## non-crystalline InGaZnO₄, O atom (neighbours Zn at 1.92 Å (which has 4 O), In at 2.08 Å (5 O), In at 2.08 Å (5 O); 3.91 Å from the defect) at an O vacancy (charge 0; the missing O was bonded to 2 In and 2 Zn; nearest metals In at 1.4 Å, Zn at 1.8 Å, In at 2.4 Å, Zn at 2.8 Å and In at 3.8 Å)
HSE06 ΔSCF on r²SCAN geometries results
remark: not checked against measurements; a learned potential made the glass
O 1s XPS binding energy shift vs. the mean over O atoms in the defect-free film: -0.68 eV

## dried amorphous SiO₂ surface with strained, exposed Si and a free OH density of 1.4 nm⁻², O atom (bonded to C, and to Si of the surface) of intact adsorbed EtCOOH, adsorption density 0.69 nm⁻²
HSE06 ΔSCF on r²SCAN+rVV10 geometries results
remark: not checked against measurements; one small patch, and a learned potential made the glass; the surface is metastable, as it has a lower form; at best metastable, as a reacted form is lower
core-level O 1s binding-energy shift (relative to O bonded to C in gaseous EtCOOH): 1.68 eV

## bixbyite In2O3 in Ia-3, Ir on In's site, charge 0, on the In site with 6 O at 2.18 Å, atom: O with 1 Ir at 2.09 Å and 3 In at 2.16 to 2.22 Å, 2.1 Å from the defect
PBEsol ΔSCF on r²SCAN geometries results
remark: such values missed their lab check
O 1s core-level shift (CLS) referenced to the ideal bulk crystal: 0.23 eV

## alpha-Al₂O₃ in R-3c, scandium on the aluminum site, charge 0, atom: O with 3 Al at 1.84 to 1.98 Å and 1 Sc at 2.13 Å, 2.1 Å from the defect
HSE06 ΔSCF on r²SCAN geometries results
remark: such values missed their lab check
O 1s core-level shift (CLS) referenced to the ideal bulk crystal: -0.23 eV